Calculated properties

scandium iodide (ScI₃) (space group P3̄1m, No. 162) by PBE+D3(BJ) → incompressibility 13 GPa
alpha-quartz BeF2 (space group P3121), -0.75% biaxial strain in the (0001) plane by GGA-PBEsol → E(ε) − E(0) 0.636 meV per atom, mean in-plane stress σ_∥ (positive = tensile) -0.370 GPa
Li₂CuCl₃ (space group P3̄m1, No. 164) by GGA-PBEsol → unit cell dimension a 3.602 angstrom, c lattice constant 8.665 angstrom, density 3.134 g/cm³, nearest-neighbor distance averaged over all atoms 2.523 angstrom
LiAgS₂ (space group Pnnm, No. 58) by GGA-PBEsol → first-shell Ag bond distance (max.) 2.389 angstrom
rutile tin dioxide, (001) plane strained biaxially by +0.5% by GGA-PBEsol → electron band mass 0.16 m_e; vs measured: unstrained SnO2 (P42/mnm): electron mass 0.3 m_e (density-of-states)
Pr2V9Rh2Pd (space group Cmcm) by GGA-PBE → unit cell dimension a 12.81 angstrom, unit-cell edge length b 8.109 angstrom, c lattice constant 9.062 angstrom
VPt₂Se₆ (space group P3̄m1, No. 164) by r²SCAN+rVV10 (remark: doubtful: it includes the strain energy of another functional's geometry) → formation energy -0.56 eV per atom
WS3 (space group P-421m) by HSEsol → computed energy band gap 1.75 eV
scandium niobate (ScNbO₄) (space group P4̄m2, No. 115) by WC (remark: doubtful: it includes the strain energy of another functional's geometry) → formation energy -3.15 eV per atom
CdSnO2 (space group P4mm) by r²SCAN+rVV10 → volume per atom 17.2 Å³/atom
In6P3As2Sb (space group P1) by PBEsol+D3 → formation energy -0.15 eV per atom
GeSi₂O₆ (space group C2, No. 5), uniaxial [100] strain of -1.2% by PET-OMat-S (machine-learned potential) → E(ε) − E(0) 0.411 meV per atom, applied uniaxial stress (σ > 0 for tension) -0.818 GPa
Ta₂TiVO₈ (space group Imm2, No. 44) by revTPSS → near-Fermi-level density of states (DOS, window half-width ≈ 0.4 eV) 0.336 states/eV per atom, spin polarization near E_F 79.79 %, maximum local spin moment 2.021 μB
wurtzite gallium nitride (space group P6₃mc, No. 186), (0001) plane strained biaxially by +2% by GGA-PBE → hole effective mass (harmonic mean over directions) 0.336 m_e, E(ε) − E(0) 11.00 meV per atom, mean in-plane stress σ_∥ (positive = tensile) 7.348 GPa; vs measured: unstrained GaN (wurtzite, P63mc): hole mass 0.8 m_e
Sr2HfZrO6 (space group Pmm2), at 12 GPa by GGA-PBEsol → volume per atom 13.1 Å³/atom
ordered W₀.₅Mo₀.₅S₂, sheet, under an in-plane biaxial strain of -1% by GLLB-SC → hole effective mass (harmonic mean over directions) 0.482 m_e
thorium titanate (ThTi₂O₆) (space group C2/c, No. 15) by r²SCAN → average high-frequency dielectric constant 5.240, directionally averaged long-wavelength refractive index 2.289
ordered W₀.₅Mo₀.₅PBr (space group P6̄m2, No. 187) by PBE+D3(BJ) → near-Fermi-level density of states (DOS, window half-width ≈ 0.2 eV) 0.915 states/eV per atom
NiAs-type chromium monotelluride (space group P6₃/mmc, No. 194), shear strain of +1.5% between the [112̄0] and [0001] directions by GGA-PBEsol → near-Fermi-level density of states (DOS, window half-width ≈ 0.2 eV) 0.571 states/eV per atom, ⟨v_F⟩ 3.727 10⁵ m/s, spin polarization near E_F 41.13 %, maximum local spin moment 3.667 μB; vs measured: unstrained CrTe (NiAs type, P63/mmc): ordered moment 2.45 μB (for Cr)
GaAl₂As₃ (space group P3m1, No. 156) by GGA-PBE (remark: doubtful) → average high-frequency dielectric constant 11.21
Ba₃Lu₂S₆ (space group I4/mmm, No. 139) by PET-OMAD-S (machine-learned potential) → Voigt–Reuss–Hill shear modulus 13.60 GPa, VRH Young's modulus 37.37 GPa, elastic stiffness c11 74.75 GPa, elastic stiffness c12 50.75 GPa, elastic stiffness c13 30.06 GPa, elastic stiffness c33 75.54 GPa
GeSc₂SeTe₃ (space group Imm2, No. 44), (100) plane strained biaxially by +3% by GGA-PBE → first-shell Se bond distance (max.) 2.889 angstrom, ε_zz (z normal to the (100) plane) -0.668 %
Ba2NbSnO6 (space group P4/mmm) by LDA → formation energy -3.06 eV per atom
InGa2AlO6 (space group Cm) by GGA-PBEsol → volume per atom 11.4 Å³/atom
SnSeTe, sheet, at the lattice parameters of MoSeTe by optB88-vdW → lowest Γ-point phonon frequency excluding acoustic modes (imaginary reported as negative) 25.26 1/cm
HfVS₄, sheet, uniaxially strained in-plane by +1.6%, normal to a shortest lattice vector by GGA-PBEsol → electron work function 5.79 eV
Ti₂PdCoSi₄ (space group Pm, No. 6) by GGA-PBE → near-Fermi-level density of states (DOS, window half-width ≈ 0.2 eV) 0.370 states/eV per atom
ordered Sn₀.₂₅Ge₀.₂₅Si₀.₅O₂ (space group Pm, No. 6), (010) plane strained biaxially by -1% by HSE06@PBE → computed energy band gap 3.99 eV
SiO2 (space group P1) by AM05 → formation energy -2.69 eV per atom; vs measured: SiO2 (α): formation enthalpy -910.7 kJ/mol (single crystal, 298.15 K, calorimetry)
Sn2WCrS8, sheet, +4.5% biaxial strain in its plane by optB86b-vdW → spin polarization near E_F 1.23 %, maximum local spin moment 1.362 μB
Sr2NCl (space group R-3m) by GGA-PBEsol (remark: without LO-TO splitting) → top zone-centre optical mode 388 1/cm
ZrSiC₂ (space group P6₃mc, No. 186) by AM05 → volume per atom 13.2 Å³/atom